{"formula": "fcc Ir(111) / Mo-terminated A15 Mo3Al(001) junction", "case": "stack order bottom → top, 15:4 coincidence-lattice match, strained by at most 1.5%, twist angle 14° between consecutive crystals' close-packed rows", "xc": "PBEsol + SOC + Landauer transport", "remark": "the same calculation in r2SCAN missed its lab check on sharp joins of pure metals; an idealized interface", "area-specific resistance [fΩ m²]": 1.89, "mean reflection coefficient for electrons arriving from the bottom Ir layer [%]": 81.9, "mean electron reflection probability, upper Mo3Al side [%]": 40.3, "Landauer conductance per unit area [×10¹⁵ S/m²]": 0.3239}
{"formula": "atomic C adsorbed on Rh(111) precovered with 6.0 I per nm²", "case": "1.01 nm² cell", "xc": "RPBE//rev-vdW-DF2", "remark": "the same calculation in rev-vdW-DF2 missed its lab check on clean surfaces", "E_form using CH4 gas and H2 gas as references [eV]": 2.52, "change in E_ads with respect to the pristine surface (positive = less strongly bound) [eV]": 0.76}
{"formula": "gas-phase dissociative ionization e⁻ + AsH(NHMe)2 → As(NHMe)2⁺ + H + 2 e⁻", "xc": "r2SCAN-D4//ωB97X-D3(BJ)", "remark": "not checked against measurements", "thermochemical threshold at 0 K [eV]": 8.70}
{"formula": "HNEtMe adsorbed on TiN(111), with a full layer of NH in the places of the next N", "case": "intact molecule, surface coverage 1.08 nm^-2", "xc": "r2SCAN+rVV10", "remark": "an idealized termination", "adsorbate charge state from Bader charge analysis (net charge, electron gain negative) [e]": -0.02, "adsorption-induced work function change [eV]": 0.27}
{"formula": "(111) surface of iridium carrying 3.9 O per nm² on the terrace", "case": "etch step *IrO + *O → IrO2(g) (the Ir is an adatom, and takes O from the terrace), 1.02 nm² slab cell", "xc": "rev-vdW-DF2//r2SCAN+rVV10", "remark": "not checked against measurements; a structure isn't fully relaxed; the open-shell product is less sure", "desorption energy of the gas-phase product from its most stable adsorbed configuration found [eV]": 3.86}
{"formula": "bare W(110) surface", "case": "reaction HfCp(NMe2)3 → C11H22HfN3* + H* (by C-H scission; HfCp(NMe2)3 = (cyclopentadienyl)tris(dimethylamido)hafnium) at a full inhibitor layer of 3-hexyne (bound by hexyne → C6H9* + ½ H2; 3.4 per nm²), in-plane cell area 1.48 nm²", "xc": "r2SCAN+rVV10", "C–H distance between the reacting atoms in the transition state [angstrom]": 1.90, "H–W distance between the reacting atoms in the transition state [angstrom]": 1.89, "C–W distance between the reacting atoms in the transition state [angstrom]": 2.96}
{"formula": "OH-terminated amorphous SiO2 (4.1 OH nm⁻²)", "case": "tricarbonyl(trimethylenemethane)ruthenium adsorbed on a full inhibitor layer of methanesulfonic acid (bound by MeSO3H + OH* → CH3SO3* + H2O; 3.4 per nm²), in-plane cell area 1.45 nm²", "xc": "transition-state theory on optB88-vdW//r2SCAN+rVV10", "remark": "not checked against measurements; one patch of a glass that a learned potential made; the slab has a lower form; with estimated vibrations", "Arrhenius activation energy for molecular desorption (250 °C) [eV]": 0.72, "log10 k_des (k_des in s⁻¹) for desorption of the intact molecule at 150 °C": 9.0, "log10 k_des (k_des in s⁻¹) for desorption of the intact molecule at 250 °C": 10.6, "log10 k_des (k_des in s⁻¹) for desorption of the intact molecule at 350 °C": 11.7}
{"formula": "cubic diamond (carbon)", "case": "Cu_{C}, charge -2, spin 1/2, about Cs symmetry, nucleus: Cu with 6 C at 1.78 to 2.49 Å, part of the defect and with the most spin", "xc": "PBEsol on HSE06 geometries", "Voronoi spin population of the atom [electrons]": 0.325}
{"formula": "amorphous HfO2 with 6.7×10¹⁴ F atoms/cm²", "case": "reaction Hf(hfac)3* + F* + Hhfac(g) → Hf(hfac)4* + HF(g) at a top Hf atom (originally bonded to 5 F and 1 O), 1.19 nm² slab cell", "xc": "RPBE//r2SCAN+rVV10", "remark": "not checked against measurements; a state may be metastable; crowded by its periodic images; one patch of a glass that a learned potential made; the surface is metastable, as it has a lower form", "reaction energy of the ligand uptake step [eV]": 3.84}
{"formula": "gaseous TaF4(OtBu)", "xc": "PBE0-D3(BJ)", "permanent dipole moment [D]": 4.73, "highest occupied molecular orbital eigenvalue, ε_HOMO [eV]": -9.62, "theoretical E_gap (HOMO-LUMO) [eV]": 8.15, "zero-point vibrational energy [kJ mol⁻¹]": 353.7, "S°_298 [J/(mol K)]": 482, "harmonic ν̃ of the most intense IR band [cm⁻¹]": 1056}
{"formula": "pristine Ru(0001)", "case": "Hf atom (bonded to 4 Cl, and to 2 Ru of the surface) of intact adsorbed HfCl4, adsorbate coverage of 0.99 per nm²", "xc": "PBEsol ΔSCF on r2SCAN+rVV10 geometries", "remark": "not checked against measurements; less sure for a transition metal in a compound", "shift in Hf 4f7/2 core ionisation energy (binding energy plus adsorbate-free surface work function) relative to hafnium attached to 4 Cl in HfCl4 gas [eV]": -3.37}
{"formula": "amorphous InGaZnO4 of low density (5.24 g/cm³)", "case": "O atom (bonded to 2 In and 1 Ga at 1.82 to 2.18 Å), defect-free, quenched sample 4", "xc": "HSE06 on r2SCAN geometries", "remark": "such values missed their lab check; a learned potential made the glass; the sign means little, as η is near 1", "¹⁷O C_Q [MHz]": 5.17}
{"formula": "antipolar orthorhombic (Pbca) HfO2 with Zr on 50% of the cation sites, with the dopants filling adjacent cation planes in turn, normal to the polar phase's c axis", "case": "fully relaxed Hf16Zr16O64 supercell", "xc": "DFT-PBEsol", "remark": "not checked against measurements", "total energy difference with respect to the polar Pca2_1 polymorph [meV per formula unit]": -13.9}
{"formula": "amorphous multicomponent oxide with In, Ga and Zn cations in a mole ratio of 5:1:3", "case": "Ga atom (bonded to 4 O; 3.93 Å from the defect) at interstitial H (charge -1; as a hydroxyl; nearest metals Zn at 2.3 Å, Zn at 2.6 Å, Zn at 2.6 Å, In at 2.7 Å and Ga at 3.0 Å)", "xc": "LAK on r2SCAN geometries", "remark": "such values missed their lab check; a learned potential made the glass; it may ionize in a larger cell; metals trap two of the electrons, and in HSE06 such forms are almost never as stable as charge +1", "⁷¹Ga NMR quadrupolar coupling parameter C_Q [MHz]": 18.6}
{"formula": "gas-phase dissociative electron attachment e⁻ + InEtCl → InEt + Cl⁻", "xc": "ωB97M-V//ωB97X-D3(BJ)", "remark": "not checked against measurements", "thermochemical threshold at 0 K [eV]": -0.68}
{"formula": "beta-silicon nitride", "case": "Re_{Si}, M_tot = 2 μ_B at q = -5, M_tot = 1 μ_B at q = -6", "xc": "HISS", "remark": "an unsure charge correction", "configuration-coordinate difference ΔQ between the q = -5 and q = -6 equilibrium geometries [amu^½ Å]": 1.50, "maximum ionic displacement between the -5 and -6 charge states [angstrom]": 0.08}
{"formula": "silver", "sg": "Fm-3m", "case": "S_{i}", "xc": "DFT-PBEsol", "remark": "not checked against measurements", "site energy of S relative to its most favourable site, E_f − E_f,min [eV]": 1.62}
{"formula": "otherwise H-terminated Si(110)", "case": "reaction SnCl4(g) → SnCl3* + Cl* (dissociative adsorption) at two bonded surface atoms (bare Si and bare Si), in-plane supercell area 1.25 nm²", "xc": "HSE06-D3(BJ)//r2SCAN+rVV10 with a CCSD(T) cluster correction", "remark": "not checked against measurements", "reaction energy ΔE, separated reactants → product [eV]": -3.26}
{"formula": "Si0.5Ge0.5(100)-(2×1) slab with every dimer atom bonded to a single F", "case": "etch step (*Si)2(*SiF)GeF + HF(g) → (*Si)2GeF2 + *SiHF (HF breaking the Ge-Si dimer bond), bonded neighbors of one Ge in the initial state: F (1.74 Å), Si (2.40 Å), Si (2.41 Å), Si (2.46 Å), lateral cell area 1.22 nm²", "xc": "HSE06-D3(BJ)//r2SCAN+rVV10", "remark": "r2SCAN+rVV10 missed its lab check on barriers; one random arrangement of the alloy", "barrier height measured from the adsorbed state [eV]": 1.59, "transition state energy with respect to the separated reactants [eV]": 1.26, "backward reaction barrier [eV]": 1.86}
{"formula": "the reaction MoHF4* → MoF4* + H* on Mo(110)", "xc": "RPBE//rev-vdW-DF2", "forward activation barrier from the adsorbed reactant [eV]": 0.03}
{"formula": "amorphous multicomponent oxide with In, Ga and Zn cations in a mole ratio of 3:1:2", "case": "O atom (neighbours Zn at 1.95 Å (which has 4 O), In at 2.03 Å (5 O), In at 2.09 Å (5 O)), defect-free, quenched sample 4, rearranged to a lower-energy structure, broadened by 1 eV, energy axis aligned to the experimental ZnO peak", "xc": "r2SCAN with half a core hole", "remark": "such values missed their lab check; a learned potential made the glass", "oxygen K-edge photoabsorption onset (defined by σ reaching 0.25 Mb) [eV]": 531.00, "center of mass of the O K-edge XAS spectrum between 528 and 548 eV [eV]": 538.51, "O K-edge XAS peak position (1st of 4 peaks) [eV]": 533.0, "O K-edge absorption peak energy (2nd of 4 peaks) [eV]": 536.2, "hν at O K-edge XAS peak 3 of 4 [eV]": 540.2, "O K-edge XANES peak energy (peak 4 of 4) [eV]": 544.4}
{"formula": "gaseous WF2(OH)", "case": "name: difluoro(hydroxo)tungsten", "xc": "ωB97X-D3(BJ)", "remark": "a ground state's spin is unsure", "centre-to-ligand W–F distance [angstrom]": 1.884, "W–O interatomic distance [angstrom]": 1.890, "θ_F-W-F [°]": 122, "fluorine–tungsten–oxygen angle [°]": 119}
{"formula": "pseudomorphic Cu/V(100)", "case": "1 atomic layer", "xc": "r2SCAN+rVV10", "remark": "the slab's magnetism may be an artefact", "surface work function [eV]": 4.63, "shortest distance between the first layer and substrate V atoms [angstrom]": 2.57, "QTAIM (Bader) charge per atom of the first layer [e]": -0.48, "unsigned Hirshfeld spin moment per atom in the outermost layer [μB]": 0.00, "top-layer d-band centroid relative to the Fermi energy [eV]": -2.82}
{"formula": "(O2)_S defect in isolated 1L 1T-HfS2", "xc": "hybrid DFT (HSE06)", "remark": "a charge is only barely stable", "stable defect charge q (E_F = midgap) [e]": 0.00, "q_max (stable charge states) [e]": 2, "most negative stable charge state [e]": -2}
{"formula": "EtOH adsorbed on bare β-Ga2O3(010)", "case": "intact molecule, surface coverage 0.73 nm^-2", "xc": "r2SCAN+rVV10", "remark": "the surface is metastable, as it has a lower form", "adsorption energy, negative when adsorption is favourable [eV]": -2.02}
{"formula": "vacancy-compensated Ba-doped Pca2₁ ZrO2, Ba on 3.12% of cation sites and vacancies on 1.56% of O sites", "case": "Zr31BaO63 SQS (one configuration), (111) film strained biaxially by +2%, collective polarization reversal with role reversal of polar and spacer layers", "xc": "DFT (r2SCAN)", "remark": "not checked against measurements", "activation barrier for ferroelectric switching [meV per formula unit]": 36.7, "energy of the switched state relative to the initial state, with the dopant sites unchanged [meV per formula unit]": 16.7, "P_s = ΔP/2 along the c axis [μC cm⁻²]": 41.3}
{"formula": "germanium telluride", "sg": "R3m", "case": "cleavage fracture on (11-20) planes, polar rhombohedral structure, cut between atomic planes 2.09 Å apart, with Ge and Te outermost on both sides", "xc": "DFT (r2SCAN)", "decohesion energy without relaxation at a separation of 0.15 Å beyond the equilibrium interplanar spacing [J m⁻²]": 0.031, "decohesion energy without relaxation at a separation of 0.3 Å beyond the equilibrium interplanar spacing [J m⁻²]": 0.108, "decohesion energy without relaxation at a separation of 0.45 Å beyond the equilibrium interplanar spacing [J m⁻²]": 0.209, "decohesion energy without relaxation at a separation of 0.6 Å beyond the equilibrium interplanar spacing [J m⁻²]": 0.320, "decohesion energy without relaxation at a separation of 0.8 Å beyond the equilibrium interplanar spacing [J m⁻²]": 0.467, "decohesion energy without relaxation at a separation of 1.05 Å beyond the equilibrium interplanar spacing [J m⁻²]": 0.629}
{"formula": "Ti-site-substituted SrTiO3 in the perovskite structure (1 Hf per 4 f.u.)", "case": "stress-free, space group P1, pseudocubic axes a ≤ b ≤ c", "xc": "DFT-PBEsol", "remark": "not checked against measurements", "unit cell parameter a [angstrom]": 3.921, "lattice constant b [angstrom]": 3.926, "c-axis length [angstrom]": 3.979, "volume per formula unit [Å³]": 61.24, "mean bridging-anion bond angle between neighbouring octahedra [°]": 166.6, "maximum absolute deviation of the lattice angles α, β, γ from 90° [°]": 0.1}
{"formula": "amorphous multicomponent oxide with In, Ga and Zn cations in a mole ratio of 10:1:1", "case": "O atom (bonded to 2 In and 2 Zn; 3.49 Å from the defect) at an O vacancy holding one H (charge +1; as H on metal; the missing O was bonded to 3 In and 1 Zn; nearest metals In at 2.1 Å, In at 2.2 Å, Zn at 2.4 Å, In at 2.8 Å and In at 3.4 Å)", "xc": "DFT (r2SCAN)", "remark": "not checked against measurements; a learned potential made the glass; without the cell's charged background, about 0.2 eV higher per unit of positive charge; with the core hole its sign may differ", "O 1s XPS binding energy shift (initial-state approximation) referenced to the mean of all O sites in the defect-free film [eV]": -0.14, "initial-state oxygen 1s core-electron binding energy minus that of the same atom without the defect [eV]": -0.13}
{"formula": "MoOCl3 + SiH3N(CH3)2 → MoO(N(CH3)2)Cl2 + SiH3Cl (ligand exchange, gas phase)", "xc": "transition-state theory with Eckart tunneling on PBE0-D3(BJ)//ωB97X-D3(BJ)", "remark": "not checked against measurements; overstated, as the saddle lies below the reactants", "log10 k_HPL at 100 °C (k in cm³/molecule/s)": -12.6, "log10 k_HPL at 200 °C (k in cm³/molecule/s)": -13.3, "log10 k_HPL at 300 °C (k in cm³/molecule/s)": -13.8, "log10 k_HPL at 400 °C (k in cm³/molecule/s)": -14.0}
{"formula": "monoclinic Hf0.5Zr0.5O2, space group P21/c", "case": "polar-phase (111) in-plane lattice, ε_∥ = -1%, this phase in its lowest-energy epitaxial orientation, single quasirandom Hf16Zr16O64 supercell", "xc": "DFT-PBEsol", "remark": "not checked against measurements; the monoclinic phase is strongly distorted", "smallest pseudocubic lattice constant [angstrom]": 5.055, "intermediate-length cell edge in the pseudocubic setting [angstrom]": 5.164, "longest edge of the pseudocubic cell [angstrom]": 5.369}
{"formula": "V_O with added F near the a-SiO2/a-InGaZnO4 interface (model 2)", "case": "distance from interface 1 into the amorphous InGaZnO4: 6.6 Å", "xc": "HISS", "remark": "one site in one model; a nearby site is lower; a lower state of another sort isn't counted; a lower structure may be missing; not checked against measurements", "detachment energy of fluorine as a free atom when the Fermi level lies at the valence band edge of amorphous InGaZnO4 [eV]": 3.08, "E_b(F) at E_F = midgap of a-InGaZnO4 (vs. free F atom, E_b > 0 means bound) [eV]": 4.86}